DFT results

ZnS [F-43m], extrinsic stacking fault on (111) | HSE06 on r2SCAN geometries | electron potential energy discontinuity at the fault, positive if higher on the cation-face side: 0.029 eV
GaAs [#216], (111) lamella of four hexagonal-stacked layers, for the pair of bounding faces | LDA on r2SCAN geometries | electron potential energy discontinuity at the fault, positive if higher on the cation-face side: -0.014 eV
SiC [#186], (0001) double Shockley stacking fault (6,2), 4H polytype, Zhdanov symbol read towards the Si-terminated face, in-plane biaxial strain of +2% (tensile) | PBEsol on r2SCAN geometries | electron potential energy discontinuity at the fault, positive if higher on the cation-face side: -0.290 eV
CdTe [#216], coherent twin interface on the (111) plane, rotational twin, 3% compressive strain normal to the plane, including the work against the corresponding constant stress | HSE06 on r2SCAN geometries | electron potential energy discontinuity at the fault, positive if higher on the cation-face side: 0.011 eV